DFT results

At the r2SCAN level, interstitial H in loosely packed, low-density amorphous InGaZnO₄ (4.75 g/cm³) (hydroxyl on Zn and In (O–metal distances 1.96 and 2.22 Å in that order), charge -1, closest O to H outside the hydroxyl at 2.87 Å) (remark: a learned potential made the glass; this method's wavenumbers just missed their lab check) shows a harmonic ν(O-H) of 3798 cm-1, an O-H bond length of 0.963 Å and a q_Bader(H) of 0.56 e.